Simulation summary

Compound	Space group	System	Theory	Remark	Result
GaAl3AsSb3	P3m1	-	SCAN+rVV10	-	DOS near E_F (about ±0.2 eV) 0.025 states/eV per atom
Mg2Mn4Se4TeS	Cm	-	HSE	-	calculated E_gap 2.07 eV
CuV4AlTe8	P-42m	-	HSE	-	maximum local spin moment 2.135 Bohr magnetons
W2B	I4/mcm	+3.6% shear strain between [001] and [100]	r2SCAN+SOC	-	DOS near E_F (about ±0.2 eV) 0.502 states/eV per atom
Co-Ni-Ag compound CoNiAg14	Cmmm	-	HSE	-	magnetic moment 0.11 Bohr magnetons per atom
Ni-Cu-Sn compound Ni2CuSn	P4/mmm	-	revTPSS	doubtful: it includes the strain energy of another functional's geometry	relative energy E_rel (reference: Fm-3m structure) 19.04 meV atom⁻¹
Ta-Co-Mo compound Ta3Co2Mo4	P-3m1	same cell size and shape as Ta3W2Mo4	optPBE-vdW	-	DOS near E_F (about ±0.2 eV) 1.037 states/eV per atom; near-E_F spin polarization 17.02 %; maximum local spin moment 1.404 Bohr magnetons
La3Ag2NiGa2Sn	Cm	-	MACE-MPA-0 (machine-learned potential)	-	G_H 26.98 GPa; E_Hill 70.22 GPa; highest Γ-point phonon frequency of the simulation cell 165.4 cm-1; E − E(Amm2 ordering) 0.998 meV atom⁻¹; ν_VRH 0.301; longitudinal wave velocity of the polycrystalline aggregate 3.567 km/s
Hf-Ru-Al compound Hf3Ru4Al	R-3m	-	r²SCAN	-	calculated E_gap 0.00 eV
Sr2Ru2CP2	C2/m	same cell size and shape as Sr2Fe2CP2	r²SCAN	-	DOS near E_F (about ±0.2 eV) 0.448 states/eV per atom
Ti-W-Zn compound Ti5WZn2	I4/mmm	-	HSE	-	DOS near E_F (about ±0.2 eV) 0.782 states/eV per atom
Fe-Ir-Ni-Al compound FeIrNiAl	Pmmm	-	MS-B86bl	-	magnetic moment 0.91 Bohr magnetons per atom
C4F6	R-3m	+2% biaxial strain in the (0001) plane	PBEsol+D3(BJ)	without LO-TO splitting	top zone-centre optical mode 2340 cm-1
CrFe3	P63/mmc	-	r2SCAN+SOC	doubtful	DOS near E_F (about ±0.2 eV) 0.935 states/eV per atom; maximum local spin moment 2.505 Bohr magnetons; max. abs. orbital moment on a single atom 0.047 Bohr magnetons
zinc silver sulfide (Zn2AgS4)	Fd-3m	-	SevenNet-0 (machine-learned potential)	-	bulk modulus K 64 GPa
K2VFCl4	P4/mmm	-	OFR2	-	magnetic moment 0.25 Bohr magnetons per atom